DFT results

Compound & Case & Theory & Remark & ΔE‡ (from the adsorbed state) [eV] \\
\hline
clean TiN(100) & reaction [C6H5O3P]H* + MoCl5 → [C6H5O3P]MoCl4* + HCl at a full inhibitor layer of phenylphosphonic acid (bound by PhPO3H2 → PC6H6O3* + ½ H2; 4.5 per nm²), surface cell area 1.78 nm² & r2SCAN+rVV10 & not checked against measurements; from a constrained structure, not a true saddle; the adsorbed precursor is ionized, so this holds only at about one per cell & 3.41 \\